When Cu₃Se₂O₆Br₂ [No. 12] is calculated with r²SCAN+U+rVV10, the enthalpy of formation is -0.77 eV per atom. We ran r²SCAN shifted to the HSE06 gap on NH₄Ge₃O₈B [No. 2] and found that its refractive index at 589 nm for light polarized at 42° to a is 1.65, its n (λ = 589 nm, E at 40° to b) is 1.65 and its refractive index n for 589 nm light polarised at 30° to the c axis is 1.66. We ran r2SCAN on AuRh₃Ca₂ [No. 166] and found that its single-crystal elastic constant C11 is 206 GPa, its single-crystal elastic constant C12 is 97.7 GPa, its single-crystal elastic constant C13 is 78.4 GPa, its single-crystal elastic constant C33 is 184 GPa, its single-crystal elastic constant C44 is 53.5 GPa and its single-crystal elastic constant C14 is 13.9 GPa. When ordered Mg₀.₇₅Zn₀.₂₅O [No. 166] is calculated with r²SCAN shifted to the HSE06 gap, the refractive index extrapolated to infinite wavelength is 1.77, the optical permittivity ε_opt is 3.12, the index of refraction at 589 nm is 1.79, the optical birefringence (λ → ∞) is 0.003, the birefringence (λ = 589 nm) is 0.003 and the Abbe number Vd is 56. When TiSrTlBr₆ [No. 9] is calculated with r²SCAN+U+rVV10, the effective mass of electrons at an angle of 11° to [101] is 5.6 m0, the effective mass of electrons along the crystallographic b axis is 18 m0 and the effective mass of electrons at an angle of 16° to [101̄] is 20 m0. When alpha-aluminum trifluoride is calculated with r2SCAN, the electric field gradient (EFG) Vzz at aluminum nuclei is -0.085 ×10²¹ V/m², the asymmetry parameter of the electric field gradient at Al is 0.00, the Al NQCC (absolute value) is 0.301 MHz, the maximum aluminum nuclear quadrupole resonance (NQR) frequency is 0.090 MHz, the electric field gradient (EFG) Vzz at fluorine nuclei is 11.9 ×10²¹ V/m² and the asymmetry parameter of the electric field gradient at F is 0.12. When Tc₂AcNaO₈ [No. 82] is calculated with r²SCAN shifted to the HSE06 gap, the refractive index extrapolated to infinite wavelength is 2.15, the optical permittivity ε_opt is 4.62, the index of refraction at 589 nm is 1.98, the optical birefringence (λ → ∞) is 0.093, the birefringence (λ = 589 nm) is 0.293 and the direct absorption onset at α = 1 μm⁻¹ is 1.79 eV. We ran r²SCAN+rVV10 on TbTlS₂ [No. 166] and found that its ⟨V_Bader⟩(Tl) is 29.4 Å3, its ⟨V_Bader⟩(Tb) is 16.1 Å3 and its ⟨V_Bader⟩(S) is 29.0 Å3. We ran r2SCAN on IrSrGeSi₂ [No. 107] and found that its Ge NQCC (absolute value) is 39.6 MHz, its maximum germanium nuclear quadrupole resonance (NQR) frequency is 6.60 MHz, its electric field gradient (EFG) Vzz at silicon nuclei is 6.53 ×10²¹ V/m² and its asymmetry parameter of the electric field gradient at Si is 0.10. When Ga₂Y₃Si₃ [No. 63] is calculated with r2SCAN, the Fermi-level DOS projected onto Y 4d orbitals (per eV per Y atom) is 0.54, the Fermi-level DOS projected onto Ga 4s orbitals (per eV per Ga atom) is 0.049, the Fermi-level DOS projected onto Ga 4p orbitals (per eV per Ga atom) is 0.19 and the Fermi-level DOS projected onto Si 3p orbitals (per eV per Si atom) is 0.17. When Rh₃La₆Te [No. 11] is calculated with r2SCAN, the n(La 5d) per atom summed over filled states is 2.1, the occupied La 5d band center relative to the Fermi level is -2.04 eV, the n(La 4f) per atom summed over filled states is 0.2, the occupied La 4f band center relative to the Fermi level is -2.25 eV, the n(Rh 4d) per atom summed over filled states is 8.3 and the occupied Rh 4d band center relative to the Fermi level is -2.76 eV. When ordered BaMgGe₀.₅Si₀.₅ [No. 99] is calculated with r2SCAN, the fraction of incident sunlight absorbed by an opaque specimen is 56 %, the daylight transmittance of a 10 nm film is 21 %, the spectral width of the hyperbolic regime is 0.00 eV and the avg. Im ε_inter for λ from 800 to 2500 nm is 4.8.